DFT results

InGaZnO4 (amorphous), Zn atom (bonded to 4 O; 3.96 Å from the defect) at an O vacancy with one H 2.2 Å away (charge -1; as H on metal; the missing O was bonded to 1 Ga and 2 Zn; the metals nearest to the vacant site are Zn at 1.6 Å, Ga at 1.7 Å, Zn at 1.7 Å, Zn at 2.7 Å and Zn at 3.3 Å) by r2SCAN meta-GGA (remark: such values missed their lab check; a learned potential made the glass; it may ionize in a larger cell; metals trap two of the electrons, and in HSE06 such forms are almost never as stable as charge +1) -> C_Q(⁶⁷Zn) 29.2 MHz, EFG tensor asymmetry 0.31
amorphous gallium zinc oxide with an atomic Ga:Zn ratio of 1:1, Zn atom (bonded to 4 O at 1.95 to 2.03 Å), defect-free, quenched sample 5 by HSE06 on r2SCAN geometries (remark: such values missed their lab check; a learned potential made the glass) -> C_Q(⁶⁷Zn) 20.7 MHz
amorphous InGaZnO_x (In/Ga/Zn molar ratio 2/1/2), Zn atom (bonded to 4 O; to 5 O without the defect; 3.17 Å from the defect) at an O vacancy (charge +2; the missing O was bonded to 3 In; nearest metals In at 2.3 Å, In at 2.4 Å, In at 2.5 Å, Zn at 3.2 Å and In at 3.4 Å) by r2SCAN meta-GGA (remark: such values missed their lab check; a learned potential made the glass; includes a lasting rearrangement of the glass) -> C_Q(⁶⁷Zn) 25.4 MHz, EFG tensor asymmetry 0.31
amorphous indium zinc oxide with an atomic In:Zn ratio of 1:5, Zn atom (bonded to 4 O; 3.53 Å from the defect) at an O vacancy holding two H (charge 0; as two H on metals; the missing O was bonded to 2 In and 2 Zn; nearest metals Zn at 1.9 Å, In at 2.2 Å, In at 2.5 Å, Zn at 2.7 Å and Zn at 3.6 Å) by HSE06 on r2SCAN geometries (remark: such values missed their lab check; a learned potential made the glass) -> C_Q(⁶⁷Zn) 12.3 MHz
amorphous In-Zn oxide (In:Zn = 5:1), Zn atom (bonded to 3 O; to 4 O without the defect; 1.87 Å from the defect) at an O vacancy (charge 0; the missing O was bonded to 2 In and 2 Zn; nearest metals In at 1.6 Å, Zn at 1.9 Å, In at 2.2 Å, Zn at 2.7 Å and In at 3.8 Å) by r2SCAN meta-GGA (remark: such values missed their lab check; a learned potential made the glass; it may ionize in a larger cell) -> C_Q(⁶⁷Zn) 16.3 MHz, EFG tensor asymmetry 0.82
amorphous InGaZnO_x (In/Ga/Zn molar ratio 1/1/2), Zn atom (neighbours O at 1.88, 1.89 and 1.95 Å; nearest metal Ga at 2.95 Å; 2.3 Å from the defect) at an O vacancy (charge +2; the missing O was bonded to 1 Ga and 3 Zn; nearest metals Zn at 2.2 Å, Zn at 2.3 Å, Zn at 2.3 Å, Ga at 2.7 Å and Zn at 3.2 Å) by r2SCAN meta-GGA (remark: such values missed their lab check; a learned potential made the glass) -> C_Q(⁶⁷Zn) 53.4 MHz, EFG tensor asymmetry 0.17
amorphous gallium zinc oxide with an atomic Ga:Zn ratio of 1:5, Zn atom (bonded to 4 O; 3.19 Å from the defect) at an O vacancy (charge +2; the missing O was bonded to 5 Zn; nearest metals Zn at 2.3 Å, Zn at 2.3 Å, Zn at 2.4 Å, Zn at 2.6 Å and Zn at 2.7 Å) by r2SCAN meta-GGA (remark: such values missed their lab check; a learned potential made the glass; includes a lasting rearrangement of the glass) -> C_Q(⁶⁷Zn) 31.1 MHz, EFG tensor asymmetry 0.32
amorphous InGaZnO_x (In/Ga/Zn molar ratio 2/3/1), Zn atom (bonded to 4 O; 2.58 Å from the defect) at an O vacancy with one H 5.5 Å away (charge +1; as H on metal; the missing O was bonded to 1 In and 2 Ga; the metals nearest to the vacant site are Ga at 1.8 Å, Ga at 2.1 Å, In at 2.3 Å, Ga at 2.8 Å and Ga at 3.3 Å) by HSE06 on r2SCAN geometries (remark: such values missed their lab check; a learned potential made the glass; the sign means little, as η is near 1) -> C_Q(⁶⁷Zn) 18.9 MHz